Simulation summary

orthorhombic SnO (tin monoxide) (Pmn2₁), neutral V_Sn center, biaxially strained by +2.4% in the (010) plane, supercell of 32 atoms, tin-rich / rVV10 / defect formation enthalpy ΔHf 3.52 eV
orthorhombic TiZrSi₄ (Amm2), neutral V_Si center (site 4 of 4), supercell size: 30 atoms, reference: pure elements / r²SCAN+SOC (remark: doubtful: it includes the strain energy of another functional's geometry) / defect formation enthalpy ΔHf 1.48 eV
TaNb3C4 (P-6m2), neutral Ta vacancy, 32-atom cell, from the pure elements / MACE-MPA-0 (machine-learned potential) / defect formation enthalpy ΔHf 4.53 eV
Sc2InAl2N5 (R3m), neutral Al vacancy (site 1 of 2), 40-atom cell, from the pure elements / r2SCAN meta-GGA (remark: doubtful: it includes the strain energy of another functional's geometry) / defect formation enthalpy ΔHf 8.25 eV
tetragonal Al₃NiRu (I4mm), neutral Al_Ni center, supercell size: 25 atoms, reference: pure elements / DFT (PBE) (remark: doubtful: it includes the strain energy of another functional's geometry) / defect formation enthalpy ΔHf 1.68 eV
orthorhombic Mo₂WTaS₈ (Pmm2), neutral V_Mo center (site 2 of 2), supercell size: 24 atoms, reference: pure elements / vdW-DF-cx (remark: doubtful: it includes the strain energy of another functional's geometry) / defect formation enthalpy ΔHf 6.82 eV
fluorite-type Ga₂Au, neutral Hᵢ center, supercell of 24 atoms, under gallium-rich conditions / DFT-LDA (remark: doubtful: it includes the strain energy of another functional's geometry) / defect formation enthalpy ΔHf 0.58 eV
2H-molybdenum diselenide, neutral Liᵢ center, supercell of 24 atoms, under molybdenum-rich conditions / DFT-LDA (remark: doubtful: it includes the strain energy of another functional's geometry) / defect formation enthalpy ΔHf -0.38 eV